## Fm-3m Pt(111) on R32 Ga7Te10(01-12)
r²SCAN+rVV10 with HSE06 band edges results
remark: this method failed a lab check: a barrier's change between two metals on one substrate
φBn: 0.883 eV
φBp: 0.604 eV

## SrSi on top of SiGe(100)
r²SCAN with HSE06 band edges results
φBn: 0.680 eV
φBp: 0.354 eV

## monolayer PtSe2 on Cu3Au(111)
r²SCAN+rVV10 with HSE06 band edges results
remark: this method failed a lab check: a barrier's change between two contacts, against spectra
φBn: 0.837 eV
φBp: 0.904 eV

## Rh(001)/orthorhombic perovskite-structured LaScO3(100) interface
r²SCAN+rVV10 with HSE06 band edges results
φBn: 2.64 eV

## amorphous Al0.5Y0.5O1.29N0.14 on GaN
r²SCAN with hybrid band edges results
remark: a learned potential made the glass; this method failed a lab check: barrier for electrons
conduction band discontinuity (Al0.5Y0.5O1.29N0.14 relative to GaN): 1.73 eV

## cubic C(111) covered by tetragonal Ba2Nb5O9(001), lattice match 2
r²SCAN+rVV10 with HSE06 band edges results
remark: this method failed a lab check: a barrier's change between two metals on one substrate
φBn: 3.78 eV
φBp: 1.52 eV

## cubic ZnS(110) covered by B2 HoRh(110)
r²SCAN+rVV10 with HSE06 band edges results
remark: this method failed a lab check: a barrier's change between two metals on one substrate; 4f levels left out
φBn: 1.15 eV
φBp: 2.26 eV

## cubic SrO(100) covered by C49 ZrSi2(010)
r²SCAN+rVV10 with HSE06 band edges results
remark: this method failed a lab check: a barrier's change between two metals on one substrate
φBn: 0.630 eV
φBp: 4.14 eV

## tetragonal HfO2(101) covered by D88 Ti5Si3(0001)
r²SCAN+rVV10 with HSE06 band edges results
remark: this method failed a lab check: a barrier's change between two metals on one substrate
φBn: 1.42 eV
φBp: 4.88 eV

## P6/mmm YSi2(10-10) on Fm-3m MgO(100)
r²SCAN+rVV10 with HSE06 band edges results
remark: this method failed a lab check: a barrier's change between two metals on one substrate
φBn: 3.51 eV
φBp: 3.19 eV

## V(110)/lithium niobate-structured LiTaO3(11−20) interface
r²SCAN+rVV10 with HSE06 band edges results
φBn: 1.02 eV

## Gd on top of BeTe(001)
r²SCAN with HSE06 band edges results
remark: this method failed a lab check: a barrier's change between two contacts on one III–V crystal; this method failed a lab check: a barrier's change between two nitrides or other such compounds on Si or Ge; 4f levels left out
φBn: 1.28 eV
φBp: 1.13 eV